{"formula": "monoclinic ZrO2", "sg": "P21/c", "case": "Ti on Zr's site next to a vacancy of O, charge 0, spin 1, on the O site with 3 Zr at a mean 2.09 Å, about C1 symmetry, nucleus: O with 4 Zr at 2.13 to 2.31 Å, 6.09 Å from the atom with the most spin", "xc": "HSE06", "principal ¹⁷O hyperfine value (smallest in size) [MHz]": -5.00, "principal ¹⁷O hyperfine value (middle in size) [MHz]": -5.01, "principal ¹⁷O hyperfine value (largest in size) [MHz]": -6.71, "core-polarization part of the isotropic ¹⁷O hyperfine coupling [MHz]": 0.32}
{"formula": "S on O's site near the interface of amorphous HfO2 on monolayer MoS2", "case": "0.9 Å into the amorphous HfO2 from interface 2, at a site bonded to 3 Hf", "xc": "HSE06+D3(BJ)", "remark": "one site in one model; a metastable level; includes a wider rearrangement of the stack; not converged with the cell's size; this method missed its lab check; includes rebonding", "mass-weighted displacement ΔQ between the charge states (+4/+3) [amu^½ Å]": 27.4}